Simulation summary

Formula	Symmetry	System	Theory	Remark	Relaxed cleavage energy (sum over both faces) [J/m²]
Cu	Fm-3m	cleavage through a sheet of Ta on Cu sites in the (111) plane, 4.52 Ta per nm² or 1 per 4 primitive cells of the plane, neutral cell, cut between atomic planes 2.06 Å apart	PBEsol on rescaled r2SCAN geometries	not checked against measurements	3.36
Al	Fm-3m	cleavage through a sheet of Hf on Al sites in the (111) plane, 3.63 Hf per nm² or 1 per 4 primitive cells of the plane, neutral cell, cut between atomic planes 2.30 Å apart	PBEsol on rescaled r2SCAN geometries	not checked against measurements	2.19
Co	P6_3/mmc	cleavage through a sheet of Be on Co sites in the (0001) plane, 4.78 Be per nm² or 1 per 4 primitive cells of the plane, neutral cell, cut between atomic planes 1.98 Å apart	r2SCAN on rescaled PBEsol geometries	not checked against measurements	4.31